Computed values

Compound	System	Functional	Remark	⁶⁷Zn quadrupolar coupling constant C_Q [MHz]
low-density amorphous InGaZnO₄ (4.75 g/cm³)	Zn atom (bonded to 4 O; 3.00 Å from the defect) at interstitial H (charge -1; as a hydroxyl; nearest metals Ga at 2.4 Å, Zn at 2.5 Å, In at 2.5 Å, Zn at 3.0 Å and In at 3.0 Å)	LAK on r²SCAN geometries	such values missed their lab check; a learned potential made the glass; it may ionize in a larger cell; metals trap two of the electrons, and in HSE06 such forms are almost never as stable as charge +1	24.0